{"compound": "the reaction Rh(MeCp)(chd)* → Rh(MeCp)* + chd* on Rh(211) precovered with 7.9 NH per nm²", "system": "1.78 nm² cell, chd: 1,3-cyclohexadiene", "method": "optB88-vdW//rev-vdW-DF2", "remark": "the same calculation in rev-vdW-DF2 missed its lab check on clean surfaces' barriers; DFT didn't follow the whole path; it binds differently on the clean surface; the clean surface's value is doubtful", "energy of the transition state less that on the clean surface, both relative to the gas [eV]": 3.38}
{"compound": "reaction N2H4* → 2 NH2* on Ir(111) precovered with 2.5 Me-amd per nm²", "system": "1.61 nm² cell, Me-amd: N,N'-dimethylacetamidinate", "method": "optB88-vdW//rev-vdW-DF2", "remark": "the same calculation in rev-vdW-DF2 missed its lab check on clean surfaces' barriers; the clean surface's cell may differ in width", "energy of the transition state less that on the clean surface, both relative to the gas [eV]": 0.56}
{"compound": "reaction chd* → cyclo[CH2CHCHCHCHCH]* + H* on Mo(110) precovered with 2.3 (EtCp) per nm²", "system": "1.75 nm² cell, chd: 1,3-cyclohexadiene", "method": "RPBE//rev-vdW-DF2", "remark": "the clean surface's cell may differ in width", "energy of the transition state less that on the clean surface, both relative to the gas [eV]": 2.28}
{"compound": "surface reaction Ti(N(CH3)2)4(a) → Ti(N(CH3)2)3(a) + N(CH3)2(a) on Si-terminated C54-TiSi2(111) with a preadsorbed I density of 5.5 nm⁻²", "system": "periodic surface cell of 1.82 square nanometres", "method": "rev-vdW-DF2", "remark": "this method missed its lab check on clean surfaces' barriers; the barrier may be too high, as the path starts above the reactants' lowest state; the layer rearranges into a higher form than its reference, and a lower one may exist; the clean surface was searched harder than the layer; it binds differently on the clean surface", "energy of the transition state less that on the clean surface, both relative to the gas [eV]": 1.22}
{"compound": "the reaction Al(CH3)3* → Al(CH3)2* + CH3* on Al/Rh-terminated RhAl(110) precovered with 7.9 CH3 per nm²", "system": "1.01 nm² cell", "method": "rev-vdW-DF2", "remark": "this method missed its lab check on clean surfaces' barriers; the barrier may be too high, as the path starts above the reactants' lowest state; it binds differently on the clean surface; the clean surface's value is doubtful", "energy of the transition state less that on the clean surface, both relative to the gas [eV]": 2.49}
{"compound": "elementary step N(CH3)2* → CH3NCH2* + H* on the Si termination of Mo3Si(110) at 11.8 nm⁻² O precoverage", "system": "periodic surface cell of 1.35 square nanometres", "method": "optB88-vdW//rev-vdW-DF2", "remark": "the same calculation in rev-vdW-DF2 missed its lab check on clean surfaces' barriers; the layer has a lower arrangement that the search missed; the surface itself rearranges", "energy of the transition state less that on the clean surface, both relative to the gas [eV]": -0.45}
{"compound": "AlH(CH3)2* → AlH(CH3)* + CH3* on the (111) face of Al3Sc, Al/Sc-terminated, with 5.2 I nm⁻² preadsorbed", "system": "periodic surface cell of 1.16 square nanometres", "method": "rev-vdW-DF2", "remark": "this method missed its lab check on clean surfaces' barriers; only an estimate, as no saddle converged; it binds differently on the clean surface", "energy of the transition state less that on the clean surface, both relative to the gas [eV]": 0.84}
{"compound": "reaction Ni(CH2CHCH2)* → Ni* + CH2CHCH2* on Si-terminated NiSi2(111) precovered with 15.6 Ni per nm²", "system": "periodic surface cell of 1.15 square nanometres", "method": "RPBE//rev-vdW-DF2", "remark": "the saddle has no imaginary mode on a rigid slab; DFT didn't follow the whole path; the clean surface's value is doubtful; it binds differently on the clean surface", "energy of the transition state less that on the clean surface, both relative to the gas [eV]": 1.40}
{"compound": "reaction Ru(dmbd)(CO)3* + O* → Ru(CH3C(CH2)C(CH2)CH2)(CO)3* + OH* on Ru(10-15) precovered with 5.9 O per nm²", "system": "1.69 nm² cell, dmbd: 2,3-dimethylbutadiene", "method": "optB88-vdW//rev-vdW-DF2", "remark": "the same calculation in rev-vdW-DF2 missed its lab check on clean surfaces' barriers; the search may have missed a lower arrangement of the layer; the clean surface was searched harder than the layer; it binds differently on the clean surface; the clean surface's cell may differ in width", "energy of the transition state less that on the clean surface, both relative to the gas [eV]": 2.20}
{"compound": "SiH3Cl* → SiH3* + Cl* step on Si-terminated t-WSi2(112) at a CH3 precoverage of 4.8 nm⁻²", "system": "periodic surface cell of 1.24 square nanometres", "method": "rev-vdW-DF2", "remark": "this method missed its lab check on clean surfaces' barriers; the barrier may be too high, as the path starts above the reactants' lowest state; the surface itself rearranges; the layer rearranges into a higher form than its reference, and a lower one may exist; DFT didn't follow the whole path; it binds differently on the clean surface", "energy of the transition state less that on the clean surface, both relative to the gas [eV]": 1.40}
{"compound": "reaction C2H2* → 2 CH* on Al-terminated θ-CuAl2(001) precovered with 5.5 N per nm²", "system": "periodic surface cell of 1.46 square nanometres", "method": "optB88-vdW//rev-vdW-DF2", "remark": "the same calculation in rev-vdW-DF2 missed its lab check on clean surfaces' barriers; the barrier may be too high, as the path starts above the reactants' lowest state; the surface itself rearranges; the layer rearranges into a higher form than its reference, and a lower one may exist", "energy of the transition state less that on the clean surface, both relative to the gas [eV]": -0.21}
{"compound": "transfer of one hydrogen atom from SiH3N(CH3)2* to the surface, leaving SiH2N(CH3)2*, on NiSi(111) (Ni/Si-terminated, 8.6 preadsorbed CO/nm²)", "system": "periodic surface cell of 1.16 square nanometres", "method": "optB88-vdW//rev-vdW-DF2", "remark": "the same calculation in rev-vdW-DF2 missed its lab check on clean surfaces' barriers; the barrier may be too high, as the path starts above the reactants' lowest state; the surface itself rearranges; the layer rearranges into a higher form than its reference, and a lower one may exist; it binds differently on the clean surface; the clean surface's value is doubtful", "energy of the transition state less that on the clean surface, both relative to the gas [eV]": 1.48}
{"compound": "Co(CO)3(NO)* → Co(CO)3* + NO* on Cl-precovered, Si-terminated CoSi2(111) (8.1 Cl/nm²)", "system": "periodic surface cell of 1.12 square nanometres", "method": "optB88-vdW//rev-vdW-DF2", "remark": "the same calculation in rev-vdW-DF2 missed its lab check on clean surfaces' barriers; the surface itself rearranges; the clean surface's value is doubtful; only an estimate, as no saddle converged", "energy of the transition state less that on the clean surface, both relative to the gas [eV]": 2.01}
{"compound": "reaction RuCl2(CO)3* → RuCl(CO)3* + Cl* on Ru/Si-terminated CsCl-type RuSi(110) precovered with 4.1 I per nm²", "system": "periodic surface cell of 0.97 square nanometres", "method": "rev-vdW-DF2", "remark": "this method missed its lab check on clean surfaces' barriers; it binds differently on the clean surface", "energy of the transition state less that on the clean surface, both relative to the gas [eV]": 1.94}
{"compound": "the reaction AlH3(N(CH3)3)* → AlH3* + N(CH3)3* on Al/Ni-terminated NiAl(110) precovered with 0.6 iPr-amd per nm²", "system": "1.64 nm² cell, iPr-amd: N,N'-diisopropylacetamidinate", "method": "RPBE//rev-vdW-DF2", "remark": "only an estimate, as no saddle converged; the clean surface's cell may differ in width; the clean surface's value is doubtful", "energy of the transition state less that on the clean surface, both relative to the gas [eV]": 0.15}
{"compound": "SiH3N(CH3)2(ads) → N(CH3)2(ads) + SiH3(ads) on the Si-terminated (10-12) surface of TaSi2 at a CH3O precoverage of 7.9 nm⁻²", "system": "periodic surface cell of 1.53 square nanometres", "method": "RPBE//rev-vdW-DF2", "remark": "the layer has a lower arrangement that the search missed; the surface itself rearranges; counts from the reactant's rearranged layer; the top may be too high, as its layer is in a higher form than the reactant's; the search may have missed a lower arrangement of the layer; may include a further rebuilding of the surface; only an estimate, as no saddle converged; it binds differently on the clean surface", "energy of the transition state less that on the clean surface, both relative to the gas [eV]": 3.28}